Simulation summary

* O3-type NaCrO2, 5 GPa: SCAN largest atomic spin magnetic moment 2.859 Bohr magnetons
* Co6 Cu4 O12 S1 [Fmm2, #42]: PBE+U heat of formation -0.95 eV per atom
* La1 Nb1 O8 Si2 [I-4m2, #119], (100)-plane biaxial strain: +2.4%: PBE (remark: doubtful) hole eff. mass (directional harmonic avg.) 1.129 mₑ
* Hg1 Mg3 S2 Se2 [Pmm2, #25]: PBEsol shear modulus (VRH average) 15.77 GPa, Young's modulus E in the Hill approximation 43.06 GPa, Poisson's ratio (Voigt–Reuss–Hill average) 0.365, polycrystalline longitudinal sound velocity 4.244 km/s, polycrystalline shear wave velocity 1.956 km/s